Calculated properties

[DFT (r2SCAN)] amorphous 48.8HfO2·22Sc2O3·29.3ZrO2 (remark: a learned potential made the glass): static relative permittivity = 23.081
[DFT (r2SCAN)] amorphous Ge17Si30Se53 (remark: a learned potential made the glass): static relative permittivity = 10.400